First-principles data

Formula  Space group  System  Theory  Remark  Result  observed
AgSbF$_{2}$Br$_{2}$  Pmn2$_{1}$  -  HSEsol  -  calculated minimum vertical band gap 3.048 eV  -
CdMg2ZnS3Se  Cm  +2.4% biaxial strain in the (001) plane, other dimensions held  PBEsol+D3(BJ)  -  directionally averaged hole effective mass (harmonic mean) 0.468 m0; elastic strain energy 10.08 meV atom⁻¹; mean in-plane normal stress in the tension-positive convention 3.021 GPa  -
GaRbSiO$_{4}$  P6$_{3}$  -  PBE  -  ΔE$_{f}$ -2.34 eV per atom  -
In$_{2}$PAs  P3m1  -  PBEsol  -  volume 26.8 Å3/atom  -
rock-salt CdTe  Fm-3m  -  PET-MAD-S 1.6 (machine-learned potential)  -  G$_{VRH}$ 26.16 GPa; Hill Young's modulus E$_{H}$ 66.84 GPa; total energy per atom referenced to the wurtzite (B4) structure 160.8 meV atom⁻¹; Poisson's ratio ν$_{H}$ in the Hill approximation 0.278; polycrystalline longitudinal sound velocity 3.470 km s⁻¹; polycrystalline transverse sound velocity 1.925 km s⁻¹  CdTe (F-43m): shear modulus 14.2 GPa, Poisson's ratio 0.4, longitudinal speed of sound 3.08 km/s; CdTe (zincblende, F-43m): Young's modulus 37 GPa, transverse speed of sound 1.7 km/s (300 K)
VMoP$_{2}$  Imm2  -  rVV10  -  volume 14.3 Å3/atom  -
GeHfCSn  Pmm2  -  PBE  -  ΔE$_{f}$ 0.34 eV per atom  -
Mg2SbCl  R3m  -  MACE-MPA-0 (machine-learned potential)  without LO-TO splitting  highest-frequency Γ mode without LO–TO splitting 255 cm-1  -
rhombohedral NbLiO$_{3}$  R3c  -  AM05  -  directionally averaged hole effective mass (harmonic mean) 1.801 m0  -
Cd2HgZn2S5  Cm  -  PET-MAD-S 1.6 (machine-learned potential)  -  lowest zone-centre optic mode frequency (negative when imaginary) 24.32 cm-1  -
Al$_{4}$HgNiMn$_{2}$  Pmmm  -  PET-OMat-S (machine-learned potential)  -  lowest zone-centre optic mode frequency (negative when imaginary) 45.32 cm-1  -
LaCo2As2  I4/mmm  on the lattice of LaCo2P2  LDA  -  DOS at the Fermi level 1.208 states/eV per atom; maximum local spin moment 0.000 μ_B  -
HgMgS2  P63mc  -  GW (G0W0 from PBE)  -  calculated band gap 1.43 eV  -
PtNiGeSi  Pm  -  PBE  -  ΔE$_{f}$ -0.49 eV per atom  -
Al$_{2}$Ga$_{2}$InAs$_{5}$  R3m  -  PET-MAD-S 1.6 (machine-learned potential)  -  bulk modulus K 63 GPa  -
InGaSSe  P3m1  +4.5% biaxial strain in the (0001) plane  HSE06@PBE  doubtful: a single step from semilocal orbitals may not be sound here  calculated minimum vertical band gap 0.330 eV  -